Calculated properties

With r²SCAN+rVV10, we obtain for a neutral vacant W site (14-fold site) in tetragonal Ta2VW3 in P4/mmm (relative to the pure elements, supercell of 24 atoms) (remark: doubtful) a formation enthalpy of 3.72 eV.

Calculations on a (100) slab of tetragonal Na2CrO4 (sodium chromate(VI)) in I-42m (8.3 Å thin film) with HSE yield a computed band-gap energy of 4.27 eV.